DFT results

breithauptite (NiSb), (10-10) slab, 6.8-Å-thick slab / PBEsol / average DOS within approximately ±0.2 eV of the Fermi level 0.834 states/eV per atom
ScTaO4 (Cmmm) / PBE0 / calculated bandgap 4.97 eV
TaC (tantalum carbide) (I4/mmm), neutral O interstitial defect, -1.6% biaxial (001) strain, 32-atom supercell, C-rich conditions / MACE-MPA-0 (machine-learned potential) / E_f 2.94 eV
InAlPAs (Pm), (0 1 0) slab, 6.1-Å-thick slab / PBEsol / mean nearest-neighbour distance 2.429 Å / slab thickness d between the centres of the outermost atoms 4.585 Å / separation of the closest pair of atoms 2.333 Å
ordered Mg0.6Zn0.4O (I4/mmm) / PBEsol / lattice constant a 2.997 Å / unit-cell edge length c 21.17 Å / theoretical density 4.956 g cm⁻³ / mean nearest-neighbour distance 2.105 Å / separation of the closest pair of atoms 2.094 Å
SnGeSe4 (P2/m), sheet, 1 layer / optB88-vdW / electron affinity 5.76 eV
MoGeSi (Fdd2), (010) surface, 8.8 Å film / r2SCAN+rVV10 / average DOS within approximately ±0.2 eV of the Fermi level 0.502 states/eV per atom
WMoGeSi3 (P4mm), substitutional Ga on the Ge site, substituted fraction x = 1/4 / PBE / average DOS within approximately ±0.4 eV of the Fermi level 0.197 states/eV per atom